DFT results

KSi2N4H3 (space group No. 4); r²SCAN+rVV10; density: 2.43 g/cm³; energy above competing phases: 26 meV/atom; cohesive energy: 4.52 eV/atom
Ru3MnCr2Ge2 (space group No. 115); DFT-PBEsol; density: 9.97 g/cm³; states at Fermi level: 0.72 per eV per atom